Calculated properties

thermal ALD of NiAl on Al-terminated NiAl(100) from Ni(EtCp)2, then AlH3(N(CH3)3), doses: 10 Pa for 2 s then 100 Pa for 10 s, with 5 s purges
functional: a mean-field microkinetic model on optB88-vdW//rev-vdW-DF2 (worse than guessing on published processes)
remark: this model missed its lab check; the model has no sink for the precursor's carbon, so any that stays limits growth; the cycles deposit an excess of the co-reactant's metal, with solid AlN favoured; the co-reactant alone keeps depositing its own metal
net growth per cycle of aluminum at a deposition temperature of 400 °C: 1e+07 atoms/nm²
net growth per cycle of nickel at a deposition temperature of 400 °C: 0.025 atoms/nm²